DFT results

## NdFe2Si2 (I4/mmm)
DFT (r2SCAN) results
average volume per atom: 16 Å^3/atom

## Y3C (C2/m)
r²SCAN+D4 results
shear modulus: 24 GPa
E-modulus: 62 GPa

## Cu3AsS4(111) surface (P-43m)
DFT (r2SCAN) results
specific surface energy: 0.3 J m-2

## Cu2ZnSnTe2Se2(20-1) surface (P1)
DFT (r2SCAN) results
remark: may be polar
specific surface energy: 0.4 J m-2